TPSS run on Pt2VS6 in P-3m1 finished: DOS within ~0.2 eV of E_F = 0.281 states/eV per atom, electron spin polarization in an energy window around E_F = 70.90 %, maximum local spin moment = 1.228 μB
DFT (r2SCAN) run on MoRuIrO6 in P3m1 finished: DOS within ~0.2 eV of E_F = 0.252 states/eV per atom, electron spin polarization in an energy window around E_F = 7.83 %, maximum local spin moment = 1.739 μB
rev-vdW-DF2 run on Ta2GaCl6 in C2/m, -1.5% biaxial strain in the (001) plane, other dimensions held finished: DOS within ~0.2 eV of E_F = 0.178 states/eV per atom, E(ε) − E(0) = 3.371 meV atom⁻¹, mean biaxial stress (tension positive) = -1.299 GPa
LAK run on AlCr6Si in P4/mmm (remark: doubtful) finished: DOS within ~0.2 eV of E_F = 0.510 states/eV per atom, electron spin polarization in an energy window around E_F = -95.14 %, maximum local spin moment = 2.781 μB
HISS run on In3Y2Ce in P4/mmm finished: DOS within ~0.2 eV of E_F = 0.441 states/eV per atom, electron spin polarization in an energy window around E_F = 10.24 %, maximum local spin moment = 1.216 μB
WC run on SnPd5 in C2/m finished: DOS within ~0.2 eV of E_F = 0.623 states/eV per atom
LDA (VWN) run on ordered PuAs0.75P0.25 in Pm-3m, (001) biaxial strain, ε = +1.5% finished: DOS within ~0.2 eV of E_F = 3.929 states/eV per atom, electron spin polarization in an energy window around E_F = 98.06 %, maximum local spin moment = 4.729 μB
r2SCAN+SOC run on cubic perovskite SrTaO3 in Pm-3m, +1.5% biaxial strain in the (110) plane finished: DOS within ~0.2 eV of E_F = 0.233 states/eV per atom, E(ε) − E(0) = 5.405 meV atom⁻¹, mean biaxial stress (tension positive) = 4.394 GPa
DFT (r2SCAN) run on Sc3S in Cmcm finished: DOS within ~0.2 eV of E_F = 0.880 states/eV per atom
hybrid DFT (HSE06) run on δ-TaN in Fm-3m finished: DOS within ~0.2 eV of E_F = 0.318 states/eV per atom, average v_F = 11.58 10⁵ m/s, VRH shear modulus G = 131.7 GPa, VRH-averaged elastic modulus E = 353.0 GPa, C11 = 796.4 GPa, C12 = 153.0 GPa [experimental value: TaN (hcp): Young's modulus 575.6 GPa]
DFT (PBEsol) run on Mo3Ru in P21/m, under 12 GPa finished: DOS within ~0.2 eV of E_F = 0.910 states/eV per atom
SCAN run on Ba2PtCu in Amm2 finished: DOS within ~0.2 eV of E_F = 0.611 states/eV per atom, average v_F = 4.353 10⁵ m/s